DFT results

We ran r2SCAN+rVV10 on VTe2 [R3m] and found that its monolayer electron affinity is 4.97 eV, its net magnetic moment of the monolayer is 1 μB per formula unit, its monolayer thickness t (top to bottom atomic plane) is 3.47 Å, its monolayer strain on release from the crystal is -0.3 %, its stacking period per layer in the parent crystal is 6.92 Å and its shortest interlayer contact is 4.04 Å.
When MgAu2HF11 [No. 14] is calculated with r2SCAN+rVV10, the monolayer electron affinity is 7.34 eV, the monolayer thickness t (top to bottom atomic plane) is 9.01 Å, the stacking period per layer in the parent crystal is 7.67 Å and the shortest interlayer contact is 1.43 Å.
We ran r2SCAN+rVV10 on CaSn3Cl8 [No. 166] and found that its monolayer electron affinity is 3.89 eV, its monolayer thickness t (top to bottom atomic plane) is 3.04 Å, its monolayer strain on release from the crystal is -2.0 %, its stacking period per layer in the parent crystal is 5.43 Å and its shortest interlayer contact is 3.54 Å.
When AuTeBr [P21/c] is calculated with r2SCAN+rVV10, the monolayer electron affinity is 4.95 eV, the monolayer thickness t (top to bottom atomic plane) is 4.19 Å, the stacking period per layer in the parent crystal is 6.36 Å and the shortest interlayer contact is 3.39 Å.